Calculated properties

When conduction-band electrons in bismuth indium sulfide Bi₄In₂S₉ [P3̄c1] is calculated with HSE06 + SOC, the highest power factor over relaxation time (300 K) is 5.0 ×10¹⁰ W/(m K² s), the highest power factor over relaxation time (600 K) is 11 ×10¹⁰ W/(m K² s) and the highest power factor over relaxation time (900 K) is 15 ×10¹⁰ W/(m K² s).

When the 197Au Mössbauer spectrum of Ir3AuBi8 [R-3] is calculated with r2SCAN+rVV10, the quadrupole splitting (Au) is 1.62 mm/s, the field gradient Vzz (Au) is 15.2 ×10²¹ V/m² and the field gradient's asymmetry (Au) is 0.00.

When V(BF₄)₂ [C2/c] is calculated with r2SCAN + SOC, the orbital moments (spins along [1 0 0.87], V) is -0.028 μB.

We ran r2SCAN + SOC on SrZnMnSe3 [Cmcm] and found that its magnetic anisotropy constant is 0.014 MJ/m³ and its magnetic anisotropy energy is 0.013 meV per magnetic atom.

We ran HSE06 + SOC on holes in SrMg2FeH8 [P-3m1] (remark: The holes are so heavy that they may hop rather than move in bands, which the calculation assumes) and found that its Seebeck coefficient at 300 K (doping 1e+18 per cm³) is 831 μV/K, its Seebeck coefficient at 300 K (doping 1e+19 per cm³) is 632 μV/K, its Seebeck coefficient at 300 K (doping 1e+20 per cm³) is 434 μV/K and its Seebeck coefficient at 300 K (doping 1e+21 per cm³) is 237 μV/K.

When the Sc-Ir-Ga compound Sc₂IrGa [P4/mmm] is calculated with r2SCAN meta-GGA, the field gradient Vzz (Ir) is 4.59 ×10²¹ V/m² and the field gradient's asymmetry (Ir) is 0.00.

When PuNCl [R3̄m] is calculated with r2SCAN+rVV10, the cohesive energy is 5.24 eV/atom and the density is 8.24 g/cm³.

When Sm3NS3 [Pnma] is calculated with r2SCAN meta-GGA, the hole Frohlich coupling is 1.81, the hole polaron binding is 78 meV and the hole polaron mass is 1.8 m_e.

When Cr3MnAl2 [P4mm] is calculated with r2SCAN meta-GGA, the Curie Weiss temperature is -3150 K.

When the potassium platinum arsenide K₂PtAs₂ [Cmcm] is calculated with r2SCAN + SOC (remark: The undoped crystal's own electrons and holes change the coefficient by 10 μV/K or more up to 10¹⁸ per cm³ at 300 K, up to 10²⁰ at 600 K and up to 10²⁰ at 900 K, and the second set's often at heavier doping and lower temperature too. Those values, of which some even have their sign reversed, hang on the gap, and on giving electrons and holes the same relaxation time. r2SCAN usually makes a gap too narrow), the undoped conductivity over relaxation time (c, 300 K) is 0.041 ×10¹⁸ per Ω m s.

When B vacancy in CaMgB14 [Imma] (site 8h at 0 0.14 0.38) is calculated with HSE06 hybrid DFT, the transition level below conduction band (-1/-2) is 0.15 eV.

When GeO [P212121] is calculated with r2SCAN meta-GGA, the rms displacement at 298 K (Ge, a) is 0.105 Å, the rms displacement at 298 K (Ge, b) is 0.113 Å, the rms displacement at 298 K (Ge, c) is 0.093 Å, the rms displacement at 298 K (O, a) is 0.118 Å, the rms displacement at 298 K (O, b) is 0.114 Å and the rms displacement at 298 K (O, c) is 0.098 Å.